First-principles data

Calculations on Ga2AlP3 in P3m1, #156 with DFT (r2SCAN) yield a reciprocal of the direction-averaged inverse hole effective mass of 0.264 m0.
With DFT (LDA), we obtain for Zn5SeTe4 in Imm2 a reciprocal of the direction-averaged inverse hole effective mass of 0.198 m0.
Calculations on MgZn6O7 in Imm2, #44 ((001) biaxial strain, ε∥ = +3%, ε⊥ = 0) with PBE+D3(BJ) yield a reciprocal of the direction-averaged inverse hole effective mass of 0.528 m0, a strain energy of 17.10 meV/atom and an average in-plane normal stress (+ tensile, − compressive) of 7.036 GPa.
With DFT-PBEsol, we obtain for WCrO6 in Cmm2 (+1.8% shear strain between [010] and [001]) (remark: doubtful) a reciprocal of the direction-averaged inverse hole effective mass of 1.781 m0.